Calculations on Au2NaRb3Sb2 in Pm with DFT (PBEsol) (remark: doubtful) yield an ε(0) of 15.4. Calculations on Mg2BeSe2Te in P3m1 with DFT (PBEsol) yield an ε(0) of 7.9. With DFT (PBEsol), we obtain for InCsAs in C2/m (remark: doubtful) an ε(0) of 14.2. With DFT (PBEsol), we obtain for KAuSe2O8 in P-1 an ε(0) of 5.3. Measurements on MgWO4 (P2/c) find a static permittivity of 18 (298 K, eps22 component, 5-500 kHz). With DFT (PBEsol), we obtain for wolframite-type MgWO4 in P2/c an ε(0) of 13.6. With DFT (PBEsol), we obtain for Cu2ScLuO2Se2 in P4mm (remark: doubtful) an ε(0) of 27.1. Calculations on Ge3Si3N8 in R3 (under biaxial strain of +0.75% in the (0001) plane) with DFT (PBEsol) yield an ε(0) of 10.6. With DFT (PBEsol), we obtain for Ba2KO6Br in R-3 an ε(0) of 14.4. With DFT (PBEsol), we obtain for cesium dibromoiodide in P6_3/mmc an ε(0) of 5.5. Calculations on strontium hafnium sulfide in I4/mcm with DFT (PBEsol) (remark: doubtful) yield an ε(0) of 60.3. Calculations on ScSeS in P-1 with DFT (r2SCAN) yield an ε(0) of 19.8. Calculations on LiScSe2 in P3m1 with DFT (PBEsol) yield an ε(0) of 15.6. With DFT (r2SCAN), we obtain for calcium pyroantimonate in P2_1 (remark: doubtful) an ε(0) of 16.9. With DFT (LDA), we obtain for KRb2NF6 in Fm-3m an ε(0) of 18.3. Calculations on ThLi2As2 in P-3m1 with DFT (PBEsol) (remark: doubtful) yield an ε(0) of 21.8. With DFT (PBEsol), we obtain for cesium hexachlorotantalate(V) in F-43m an ε(0) of 5.1.